First-principles data

Calculations on InAl4P2Sb3 (space group Imm2) with DFT (LDA) (remark: doubtful: it includes the strain energy of another functional's geometry) yield an energy of mixing from In5P2Sb3 and Al5P2Sb3 in the Imm2 structure of 11.62 meV/atom. With SCAN+rVV10, we obtain for In2Al3P2Sb3 (space group Imm2) (remark: doubtful: it includes the strain energy of another functional's geometry) an energy of mixing from In5P2Sb3 and Al5P2Sb3 in the Imm2 structure of -5.259 meV/atom.